Calculated properties

rev-vdW-DF2 predicts that NiCp2 adsorbed on Ni/Si-terminated NiSi(111) precovered with 1.9 (Cp) per nm² (lateral cell area: 1.54 nm²) has a shortest adsorbate-to-substrate C–Si bond distance of 1.97 Å, a maximum Ni-C bond length within the adsorbate of 2.14 Å and a d_max(C-C) within the adsorbate of 1.55 Å.
optB88-vdW//rev-vdW-DF2 predicts that the reaction Ni(Me-amd)2(g) → Ni(s) + 2 CH3NC(CH3)NCH2(g) + H2(g) (Me-amd: N,N'-dimethylacetamidinate) (remark: this method missed its lab check, putting depositions too far uphill) has a reaction energy (electronic) of 1.84 eV, a reaction free energy at 200 °C with each gas at 1 bar of 0.13 eV, a reaction free energy at 300 °C with each gas at 1 bar of -0.17 eV and a reaction free energy at 400 °C with each gas at 1 bar of -0.46 eV.
rev-vdW-DF2 gives MoO2Cl2 adsorbed on the clean Ru(0001) surface (coverage 0.99 per nm², reacted: split into MoO2Cl (on Ru) and Cl (on Ru), 1 Mo-Cl bond opened) (remark: the same calculation in r2SCAN+rVV10 missed its lab check; other products may be lower) an energy change on reactive adsorption of the gas-phase molecule (negative if exothermic) of -3.66 eV.
r2SCAN on r2SCAN+rVV10 geometries gives an N atom (in C8H25MoN4; bonded to H, 2 C and Mo) of reacted Mo(NMe2)4 (turned into C8H25MoN4 (with H from the slab, on O)) on amorphous SiO2 with 4.1 OH groups/nm² (surface coverage 0.69 nm⁻²) (remark: one small patch, and a learned potential made the glass; the surface is metastable, as it has a lower form; other products may be lower) a Bader atomic charge q(N) in the electronic ground state of -1.17 e, a Bader charge of N with the core hole (hole charge included) of -1.18 e and a Bader electrons gained by the adsorbate upon core-hole creation (overestimates the charge transfer) of 0.06.
LAK on r2SCAN geometries predicts that an O atom (bonded to 2 In and 1 Ga; to 3 In and 1 Ga without the defect; 3.30 Å from the defect) at interstitial H (charge -1; as a hydroxyl; nearest metals Zn at 2.4 Å, Ga at 2.7 Å, In at 2.8 Å, In at 2.9 Å and Zn at 3.3 Å) in amorphous InGaZnO4 (remark: such values missed their lab check; a learned potential made the glass; metals trap two of the electrons, and in HSE06 such forms are almost never as stable as charge +1; includes a lasting rearrangement of the glass) has a ¹⁷O quadrupolar coupling constant C_Q of 3.87 MHz.
r2SCAN+rVV10 predicts that rutile-phase TiO2 containing 2 Ga in place of Ti and 1 vacant O site per 8 formula units ((001) epilayer, 0% biaxial strain, most stable atomic arrangement identified, sp. gr. Cm) (remark: not checked against measurements) has an E(strained) − E(stress-free) of 0.0 meV per formula unit and an in-plane stress (σxx + σyy)/2 (tensile positive) of 0.0 GPa.
ωB97M-V/SMD//B3LYP-D4 predicts that F⁻ attack on SiCl2(OH)-Cl in water with cleavage of the Si–Cl bond (associative attack at 1 molar etchant, with 3 more water molecules included explicitly) (remark: this method missed its lab check) has a contribution of the gas-phase electronic energy to Δ‡G at T = 25 °C of -115.6 kJ/mol, an implicit solvation contribution to the free energy barrier at 25 °C of 79.5 kJ/mol, a vibrational zero-point term in the activation Gibbs energy at T = 25 °C of 12.3 kJ/mol, a thermal enthalpy term in the activation free energy at 25 °C of -2.9 kJ/mol and an entropic barrier −TΔS‡ at 25 °C of 60.9 kJ/mol.
HSE06-D3(BJ)//r2SCAN+rVV10 gives the reaction O-H* + AlCl3 → O-AlCl2* + HCl (first ligand exchange) on amorphous HfO2 with 6.7 OH per nm² (1.19 nm² cell) (remark: r2SCAN+rVV10 missed its lab check on barriers; a higher saddle may lie on the way; one patch of a glass that a learned potential made) an apparent barrier referenced to separated reactants of -2.08 eV and a reverse activation energy from an intermediate of 0.54 eV.
r²SCAN predicts that a Ge_Si-C_N pair in beta-Si3N4 (charge +1, C1 symmetry, atom: the defect's C, with 1 N, 2 Si and 1 Ge as neighbours) has an Einstein frequency along the stiffest axis (all other atoms fixed) of 820 cm-1, an Einstein wavenumber along the intermediate principal axis (all other atoms fixed) of 805 cm-1 and an Einstein wavenumber along the softest principal axis (all other atoms fixed) of 562 cm-1.
transition-state theory with Eckart tunneling on PW6B95-D3(BJ)//ωB97X-D3(BJ) predicts that SiCl4 + SiH2I2 → SiCl3I + SiH2ClI (gas-phase ligand exchange) (remark: not checked against measurements) has a log10 k_HPL at 100 °C (k in cm³/molecule/s) of -38.7, a log10 k_HPL at 200 °C (k in cm³/molecule/s) of -33.7, a log10 k_HPL at 300 °C (k in cm³/molecule/s) of -30.3 and a log10 k_HPL at 400 °C (k in cm³/molecule/s) of -28.0.
r²SCAN predicts that an O atom (bonded to 3 Ga; 2.73 Å from the defect) at interstitial H (charge -1; as H on metal; nearest metals Ga at 1.7 Å, In at 2.0 Å, Ga at 2.7 Å, In at 3.3 Å and In at 3.3 Å) in amorphous indium-gallium oxide (1:1 In:Ga) (remark: such values missed their lab check; a learned potential made the glass; usually not the lowest form at this charge) has a ¹⁷O quadrupolar coupling constant C_Q of 5.64 MHz and a quadrupolar asymmetry of 0.22.
r2SCAN+rVV10 predicts that the band of the rock of CH3 bonded to Ge (2 modes per cell) at the reacting site after the step SiH3CH3(g) → SiH3* + CH3* (at the two atoms of one dimer (bare Ge and bare Ge)) on otherwise H-passivated Si(001)-(2×1) surface (A_cell = 2.4 nm²) (remark: not checked against measurements; this method's intensities are noisy on Si and Ge, and weak ones by twofold or more; the product may have lower forms) has a surface-normal component of the infrared intensity per cell of 0.3 km/mol.